{"compound": "α-quartz SiO2", "space_group": "P3221", "system": "F on O's site next to interstitial F, charge 0", "method": "DFT-r2SCAN", "remark": "such values missed their lab check", "initial-state chemical shift of the oxygen 1s binding energy, referenced to the perfect lattice, for the atom with the higher value of 2 distinct kinds lying 3.7 Å from the centre of the defect [eV]": -0.14, "initial-state O 1s core-level binding-energy shift relative to the perfect crystal (single atom 4.2 Å from the defect center, lower value of the 2 inequivalent sites at that distance) [eV]": -0.22, "initial-state chemical shift of the oxygen 1s binding energy, referenced to the perfect lattice, for the atom with the higher value of 2 distinct kinds lying 4.2 Å from the centre of the defect [eV]": 0.18, "initial-state O 1s BE shift vs. pristine bulk (one atom, 4.4 Å from defect center) [eV]": 0.09, "initial-state O 1s BE shift vs. pristine bulk (one atom, 4.5 Å from defect center) [eV]": -0.15}
{"compound": "β-Ga2O3", "space_group": "C2/m", "system": "Te on O's site, charge 0, on the O site with 3 Ga at 1.84 to 1.94 Å", "method": "DFT-r2SCAN", "remark": "such values missed their lab check", "initial-state O 1s BE shift vs. pristine bulk (one atom, 4.3 Å from defect center) [eV]": 0.19}